| Compound | Symmetry | Functional | Remark | Result | lab value |
|---|---|---|---|---|---|
| NbNi | P21/m | PET-OMat-S (machine-learned potential) | - | shear modulus (Hill average) 58.78 GPa; Young's modulus (Hill average) 159.3 GPa; Poisson's ratio (Hill average) 0.355; longitudinal speed of sound in a polycrystal 5.467 km/s; transverse speed of sound in a polycrystal 2.595 km/s; elastic Debye temperature 357.1 K | NbNi (amorphous): Young's modulus = 130 GPa |
| cubic AuLi2Ge | F-43m, cubic | r2SCAN+SOC | - | density of states within about 0.2 eV of the Fermi level 0.249 states/eV per atom; mean Fermi velocity 9.636 10⁵ m/s | - |
| trigonal AlMn2Si2 | P-3m1, trigonal | r²SCAN | not the ground state | net magnetic moment 0.9 μB/atom | - |
| Sr2OsH6 | Fm-3m | PBEsol | - | mean electronic relative permittivity 4.422; long-wavelength refractive index (mean over directions) 2.103; birefringence (extraordinary less ordinary index) 0.000 | - |
| Hg3Zn2Se5 | Imm2 | r²SCAN | doubtful: the gap is so narrow that the bands may be crossed or inverted | theoretical band gap 0.1 eV | - |
| tetragonal copper aluminum selenide | P42/m, tetragonal | r2SCAN+D3(BJ) | - | energy relative to the I-42d structure 148.7 meV/atom | - |
| MgZnCdO3 | P1 | PBEsol | without LO-TO splitting | highest zone-center phonon frequency 538 cm-1 | - |
| Mg2BiAsP2 | P1 | TPSS | - | theoretical band gap 0.8 eV | - |
| tetragonal Zn2CdMg2O5 | I-4m2, tetragonal | r²SCAN | - | density 4.899 g/cm³; mean distance to the nearest neighbour 1.995 Å; lattice constant a 3.290 Å; lattice constant c 23.29 Å; mean distance from the O site to its 4 nearest neighbours 2.018 Å | - |
| orthorhombic FeBa2O3 | Immm, orthorhombic | PBEsol | doubtful | lattice constant b 3.923 Å | - |
| LaTi2Si4 | I4/mmm | HISS | - | theoretical band gap 0.0 eV | - |
| RbGaH4 | F-43m | PBEsol | - | lowest optical phonon at the zone centre (negative if imaginary) 81.39 cm⁻¹; mean electronic relative permittivity 2.841; long-wavelength refractive index (mean over directions) 1.685; birefringence (extraordinary less ordinary index) 0.000 | - |
| cubic HfCo2Sc | Fm-3m, cubic | r2SCAN+SOC | - | theoretical band gap 0.0 eV | - |
| orthorhombic SnGeSi6 | Pmm2, orthorhombic | PBEsol | - | volume 22 Å³/atom | - |
| tetragonal TaNa2RbSe4 | I-42m, tetragonal | r²SCAN | - | volume 32 Å³/atom | - |
| tetragonal Cu2BaO2 | I41/amd, tetragonal | HSE06 | - | theoretical band gap 2.6 eV | - |